Computed values

| compound | space group | case | theory | calculated direct gap E_g^dir [eV] | measured |
|---|---|---|---|---|---|
| CdSc2S4 | Fd-3m, No. 227 | - | r²SCANh | 1.97 | optical gap 2.3 eV (spinel, optical absorption) |
| BSb | F-43m | on the r2SCAN structure | LC-ωPBE | 7.96 | - |